DFT results

Task: estimate the vdW-DF-cx result for Pt3IrSi2 (space group Cm).
Answer: formation energy from the elements -0.63 eV atom⁻¹

Q: What does MACE-MPA-0+D3(BJ) (machine-learned potential) give for ordered InSe0.5S0.5 (space group Cm) (+1% [010] uniaxial strain)?
A: The cell volume per atom is 25.0 Å³/atom.